Computed values

Calculations on Y2Pd2Ge (space group Immm, no. 71) with r²SCAN yield a phonon-limited resistivity at 300 K of 57.0 μΩ cm.

With r²SCAN, we obtain for 1T-silicon ditelluride (+2.4% biaxial strain in the (0001) plane, other dimensions held) a density of states within about 0.2 eV of the Fermi level of 0.447 states/eV per atom and a mean Fermi velocity of 4.114 10⁵ m/s.

With PET-OMat-S (machine-learned potential), we obtain for Sc4Pd3PtBi4 (space group P-43m, no. 215) a shear modulus (Hill average) of 39.73 GPa, a Young's modulus (Hill average) of 103.1 GPa, an elastic constant C11 of 126.2 GPa, an elastic constant C12 of 64.33 GPa, an elastic constant C44 of 46.98 GPa and a Poisson's ratio (Hill average) of 0.298.

With GGA-PBEsol, we obtain for Ir3In (space group I4/mmm, no. 139) a resistivity times mean free path, ρλ (mean over directions) of 19.08 10⁻¹⁶ Ω m², a resistivity times mean free path, ρλ (in the basal plane) of 16.43 10⁻¹⁶ Ω m², a resistivity times mean free path, ρλ (along c) of 28.13 10⁻¹⁶ Ω m², a Poisson's ratio (Hill average) of 0.305, a longitudinal speed of sound in a polycrystal of 4.883 km/s and a transverse speed of sound in a polycrystal of 2.588 km/s.